| compound | symmetry | functional | result |
|---|---|---|---|
| orthorhombic Li3FeF6 | - | r²SCAN+U | Js 0.58 T |
| trigonal NaPuSnCl6 | P-31c | r²SCAN+rVV10 | Js 0.23 T |
| monoclinic Ba2Mg3Ga2 | C2/m | r2SCAN | Js 0.022 T; spin polarisation at the Fermi level 16 % |
| cubic CrMnIrGe | F-43m | r2SCAN | Js 0.36 T; spin polarisation at the Fermi level -67 % |
| monoclinic BaCu2MnBr8 | C2/m | r²SCAN+U+rVV10 | Js 0.098 T; spin polarisation at the Fermi level 100 % |
| trigonal K3Li2NbF9 | P-3m1 | r2SCAN | Js 0.057 T |
| monoclinic CsTi3F9 | C2/m | r²SCAN+U | Js 0.23 T; spin polarisation at the Fermi level 100 % |
| monoclinic CsCuRhCl6 | C2 | r²SCAN+rVV10 | Js 0.046 T |
| rhombohedral Ni3PdPt3 | R-3 | r2SCAN | Js 0.51 T; spin polarisation at the Fermi level -63 % |
| cubic TlHg2UF6 | Fm-3m | r²SCAN+U | Js 0.049 T |
| orthorhombic Mn2CoSi | Pmmm | r2SCAN | Js 0.53 T; spin polarisation at the Fermi level 48 % |
| trigonal AgCuMnCl6 | P-31c | r²SCAN+U | Js 0.18 T; spin polarisation at the Fermi level 100 % |